crystal, case, theory, remark, result
amorphous HfO2 with 6.7 OH per 100 Å² of surface, "reaction O-H* + HfCl4 → O-HfCl3* + HCl at a full inhibitor layer of aniline (bound by aniline + OH* → C6H6N* + H2O; 4.2 per nm²), less one molecule per cell,, 1.19 nm² cell", optB88-vdW//r2SCAN+rVV10, not checked against measurements; one patch of a glass that a learned potential made, ΔE_rxn (separated reactants → separated products) -0.61 eV
pristine Mo(110), "reaction HfCl4 → HfCl3* + Cl* at a full inhibitor layer of acetic acid (bound by AcOH → C2H3O* + O* + ½ H2; 3.9 per nm²), less one molecule per cell,, 1.54 nm² cell", optB88-vdW//r2SCAN+rVV10, not checked against measurements, energy of the adsorbed products relative to the separated reactants -2.53 eV
reaction NH3* + F* → NH2* + HF* on the Co/Si-terminated CoSi(100) surface, -, r2SCAN+rVV10//rev-vdW-DF2, not checked against measurements; the energy of spin polarization is rev-vdW-DF2's; the slab's lower magnetic state isn't used, "reaction energy relative to isolated adsorbed species, without coadsorbate interactions 1.21 eV"
pristine Ru(0001), "reaction Ru(tmm)(CO)3 → C7H5O3Ru* + H* (by C-H scission; Ru(tmm)(CO)3 = tricarbonyl(trimethylenemethane)ruthenium) at a full inhibitor layer of C6H6 (bound by C6H6 → C6H6*; 2.5 per nm²), 1.57 nm² cell", rev-vdW-DF2//r2SCAN+rVV10, "not checked against measurements; includes a rearrangement of the surface; the inhibitors move aside, over an unknown barrier", energy of the adsorbed products relative to the separated reactants -1.91 eV
elementary step CH2CO* + * → CH2* + CO* on Rh(111), -, RPBE//rev-vdW-DF2, not checked against measurements, "reaction energy relative to isolated adsorbed species, without coadsorbate interactions -0.82 eV"
iodine loss from Al(CH3CH(CH2)CH3)2I* to give Al(CH3CH(CH2)CH3)2* and I* on aluminum-terminated θ-CuAl2(001), -, rev-vdW-DF2, this method puts whole depositions too far uphill, "reaction energy relative to isolated adsorbed species, without coadsorbate interactions 0.17 eV"
amorphous SiO2 with 4.1 OH per 100 Å² of surface, "reaction Ru(C6H6)(chd) → Ru(C6H6)* + chd (Ru(C6H6)(chd) = (benzene)(1,3-cyclohexadiene)ruthenium) at a full inhibitor layer of (dimethylamino)trimethylsilane (bound by SiMe3(NMe2) + H* → SiC3H9* + C2H7N; 2.8 per nm²), less one molecule per cell,, 1.45 nm² cell", r2SCAN+rVV10, not checked against measurements; one patch of a glass that a learned potential made; the slab has a lower form, ΔE_rxn (separated reactants → separated products) 3.19 eV
SiH3CH3* → SiH2CH3* + H* on Si-terminated HfSi(210) (b < c < a), -, optB88-vdW//rev-vdW-DF2, not checked against measurements, "reaction energy relative to isolated adsorbed species, without coadsorbate interactions -0.04 eV"
the reaction HCl* → Cl* + H* on Si-terminated tetragonal MoSi2(112) precovered with 9.7 N per nm², 1.24 nm² cell, optB88-vdW//rev-vdW-DF2, "not checked against measurements; the surface itself rearranges; an adsorbed state may be short-lived; only a state on top of the layer, and a chemisorbed one may have been missed; the layer rearranges into a lower form than its reference; the layer has a lower arrangement that the search missed; may include a further rebuilding of the surface", "reaction energy relative to isolated adsorbed species, without coadsorbate interactions -2.30 eV"
W(110) with 0.9 F per nm² on its terrace, "etch step *WO + *F → WOF(g) (the W is an adatom, and takes F from the terrace), 1.13 nm² cell", rev-vdW-DF2//r2SCAN+rVV10, not checked against measurements; the open-shell product is less sure, net reaction energy after product desorption 5.33 eV; energy change on desorption of the gaseous product 6.35 eV
"cleavage of hydrogen from surface-bound CH2C, with CHC and H both staying adsorbed, on Mo3Si(110) terminated by silicon", -, optB88-vdW//rev-vdW-DF2, not checked against measurements, "reaction energy relative to isolated adsorbed species, without coadsorbate interactions 0.68 eV"
amorphous SiBCN with 8 at.% H (Si28B24N54C8H10 model), "reaction B-C + H2O → B-OH + H-C of one molecule with one B-C bond, at one 1.55 Å bond picked as typical, with the attacked B bonded to 2 N and 1 C, and the leaving C to 2 B and 2 Si at angles of 99°, 111° and 118° to the bond", rev-vdW-DF2 on r2SCAN+rVV10 geometries, the same calculation in r2SCAN+rVV10 missed its lab check on reaction energies; the glass is a bond-switching model; this glass's gap and easiest reactions may be those of defects, "reaction energy ΔE referenced to the isolated molecule and the bare glass, negative if favorable -0.13 eV"
SiFCH3* ⟶ SiCH3* + F* at the Si-terminated (011) facet of IrSi (lattice constants b < a < c), -, rev-vdW-DF2, not checked against measurements, "reaction energy relative to isolated adsorbed species, without coadsorbate interactions 0.04 eV"
clean C54-TiSi2(001), "reaction MoO2Cl2 → MoOCl2* + O* at a full inhibitor layer of ethanol (bound by EtOH → C2H5O* + H*; 5.1 per nm²), 1.57 nm² cell", optB88-vdW//r2SCAN+rVV10, "not checked against measurements; the inhibitors move aside, over an unknown barrier; the slab has a lower form", energy of the adsorbed products relative to the separated reactants -1.63 eV
"hydroxylated tetragonal SrTiO3(001), SrO-ended, with 3.3 OH that bridge two Sr and 3.3 lattice OH per nm²", "etch step *Sr + *OH + HF(g) → *Sr-F + H2O(g) (HF turning OH into H2O, with its F going to Sr), 1.21 nm² cell", rev-vdW-DF2//r2SCAN+rVV10, "not checked against measurements; the surface is metastable, as it has a lower form", "ΔE_rxn (separated reactants → separated products) -0.09 eV; minimum ΔE_rxn over the sites sampled (separated reactants → separated products) -0.75 eV; ΔE from separated reactants to adsorbed products, prior to desorption -1.31 eV"
"HCl* + * → Cl* + H* on Cu(111), with * a surface site", -, r2SCAN+rVV10//rev-vdW-DF2, not checked against measurements, "reaction energy relative to isolated adsorbed species, without coadsorbate interactions -1.51 eV"